DFT results

crystal	symmetry	case	method	result
Mn4FeGe3	P-31m, No. 162	neutral native Mn interstitial (Mn_i), 32 atoms/cell	r²SCAN	density of states within about 0.4 eV of the Fermi level 0.479 states/eV per atom; spin polarisation near the Fermi level -17.55 %; net spin moment of the cell 60.77 μB; largest spin moment on one atom 3.535 μB
RhPt4	R-3m	-	r2SCAN+D3(BJ)-ATM	density of states within about 0.4 eV of the Fermi level 1.488 states/eV per atom